HSE run on Mg3HgSe4 in Pmn2_1, #31, Au_Hg, on 1 of 4 sublattice sites finished: lattice constant a = 8.369 Å, lattice constant b = 7.411 Å, lattice constant c = 6.947 Å, mean distance from the doped site to its 4 nearest neighbours = 2.611 Å, change in volume per atom = -0.642 %
r2SCAN+D3(BJ)-ATM run on Hf2Pt2GaBi(110) slab in I-42d, #122, t_film = 8.9 Å finished: surface energy = 1.90 J/m2
OFR2 run on Ag2Cu4As2Se3S5 in Cm, #8 (remark: doubtful: the gap is so narrow that the bands may be crossed or inverted) finished: computed band gap = 0.02 eV
rev-vdW-DF2 run on FeAlGe in P4/nmm, (001) surface, 16.4 Å film (remark: doubtful: it includes the strain energy of another functional's geometry) finished: surface energy = 1.59 J/m2
r²SCAN run on La2Ga2Sn in P4/mbm, #127, Zn_Ga, on 1 of 12 sublattice sites finished: density of states within about 0.4 eV of the Fermi level = 0.557 states/eV per atom
r²SCAN run on SbAlTe3 in P2_1/m, #11 finished: volume = 37.1 Å³/atom
GGA-PBEsol run on anti-CdI2-type dititanium oxide in P-3m1, #164, W_Ti, on 1 of 18 sublattice sites finished: substitution energy = 2.37 eV
GGA-PBEsol run on MgY3Sc3Se8 in R-3m, #166, Va_Y×, calculated in a cell of 30 atoms finished: density of states within about 0.4 eV of the Fermi level = 0.272 states/eV per atom